DFT results

formula  case  theory  remark  result
the reaction N2H4* → NH2NH* + H* on Ru(0001) precovered with 9.8 NH per nm²  1.02 nm² cell  RPBE//rev-vdW-DF2  the layer rearranges into a higher form than its reference, and a lower one may exist; the reactant is unbound in this method, so this means little  energy barrier for the surface reaction from the adsorbed initial state 1.14 eV
reaction WH2Cp2* → WHCp2* + H* on W(110)  -  rev-vdW-DF2  this method missed its lab check; the barrier may be far too high, as the path may not begin at the reactant's lowest pose; it probably has a faster way to split  energy barrier for the surface reaction from the adsorbed initial state 0.50 eV; transition-state energy relative to the gas-phase reactant -4.52 eV
surface dissociation step N2(ad) → 2 N(ad) on iridium(111) with a pre-existing fluorine coverage of 13.6 atoms per nm²  slab area 1.03 × 10⁻¹⁴ cm² per cell  RPBE//rev-vdW-DF2  the barrier may be too high, as the path starts above the reactants' lowest state  energy barrier for the surface reaction from the adsorbed initial state 3.92 eV; reverse Ea relative to isolated adsorbed products 0.83 eV; transition-state energy relative to the gas-phase reactant 3.64 eV; ΔETS relative to the clean surface (gas-phase reference for both) 1.05 eV
Al(CH3CH(CH2)CH3)(CH2CHCH2)* → Al(CH2CHCH2)* + CH3CH(CH2)CH3* over the Al/Rh-terminated RhAl (110) surface  -  r2SCAN+rVV10//rev-vdW-DF2  the same calculation in rev-vdW-DF2 missed its lab check  energy barrier for the surface reaction from the adsorbed initial state 0.83 eV
CH3CC* → CH2CC* + H* step on ruthenium/silicon-terminated CsCl-type RuSi(110)  -  RPBE//rev-vdW-DF2  -  energy barrier for the surface reaction from the adsorbed initial state 1.43 eV
reaction Rh(C2H4)2(Cp)* → Rh(cyclo[CCHCHCHCH])(C2H4)2* + H* on Rh(111) precovered with 12.7 H per nm²  slab area 1.57 × 10⁻¹⁴ cm² per cell  r2SCAN+rVV10//rev-vdW-DF2  the same calculation in rev-vdW-DF2 missed its lab check on clean surfaces' barriers; the slab's lower magnetic state isn't used  energy barrier for the surface reaction from the adsorbed initial state 0.47 eV; ΔETS relative to the clean surface (gas-phase reference for both) 0.21 eV
Ir(CH2CHCH2)2(CH2CHCH)* → Ir(CH2CHCH2)2* + CH2CHCH* on Si-terminated IrSi(011) (lattice parameters b < a < c)  -  optB88-vdW//rev-vdW-DF2  the same calculation in rev-vdW-DF2 missed its lab check  energy barrier for the surface reaction from the adsorbed initial state 0.99 eV
reaction TaNI* → TaN* + I* on N-terminated ε-TaN(10-11)  -  r2SCAN+rVV10//rev-vdW-DF2  the same calculation in rev-vdW-DF2 missed its lab check  energy barrier for the surface reaction from the adsorbed initial state 0.25 eV